Formula	Symmetry	Case	Method	Remark	Energy of substitution [eV]
Ni<sub>2</sub>Si	P-62m, hexagonal	indium at the silicon position (InSi) (11-fold site), on 1 of 9 sublattice sites	vdW-DF-cx	doubtful: it includes the strain energy of another functional's geometry	1.96
In7Sn3	P63mc	Hg substituting for In (6-fold site), 1 in 28	LDA	doubtful: it includes the strain energy of another functional's geometry	-0.20